PBEsol+DMFT gives InNiGe in F-43m a computed band gap of 0.0 eV.

SevenNet-l3i5 (machine-learned potential) gives a nitrogen atom occupying a carbon lattice site (N_C) (site 3 of 4) in Hf2Ti3Nb3C4 in P3m1 (1-in-16 replacement) a substitution energy of -1.0 eV.

GGA-PBEsol gives SrPdIn in Pnma a volume of 24 Å³ per atom.

GGA-PBEsol gives a hafnium atom occupying a titanium lattice site (Hf_Ti) in TiNi7 in Fm-3m (1-in-4 replacement) a substitution energy of 0.2 eV.

rev-vdW-DF2 predicts that the (100) surface plane of Ti3Ta in Imm2 (7.0 Å thick film) (remark: doubtful: it includes the strain energy of another functional's geometry) has a surface energy of 2.3 J/m².

r²SCAN predicts that a ruthenium atom occupying a niobium lattice site (Ru_Nb) (next to 2 Au and 12 Nb) in Nb3Au2 in I4/mmm (1-in-15 replacement) has a density of states within about 0.4 eV of the Fermi level of 0.609 states/eV per atom.

r²SCAN predicts that the neutral oxygen interstitial (O_i) in HgZnSe2 in P-4m2 (32-site supercell) has a computed widest gap near the Fermi level of 0.461 eV and a computed gap between filled and empty levels of 0.461 eV.

r2SCAN+rVV10 gives the (110) surface plane of ZrPbO4 in I4_1/a (3.7 Å thick film) an electron affinity of 5.6 eV.

HSE03 gives the (100) surface plane of Sc5GeSe5 in C2/m (17.1 Å thick film) a computed band gap of 0.0 eV.

r2SCAN+SOC predicts that a neutral lead vacancy (V_Pb) in La5Pb3Sb in P6_3/mcm (36-atom cell, μ_i = μ_i(pure element)) (remark: doubtful: it includes the strain energy of another functional's geometry) has a defect formation energy of 3.0 eV.

GGA-PBEsol gives a neutral oxygen vacancy (V_O) (4-fold site) in Ba2BiNbO6 in I4/m (40-atom cell, μ_i = μ_i(pure element)) a defect formation energy of 4.0 eV.

r2SCAN+rVV10 predicts that In4Sb4SeS3 in Cm (remark: doubtful: it includes the strain energy of another functional's geometry) has an energy of formation of -0.4 eV per atom.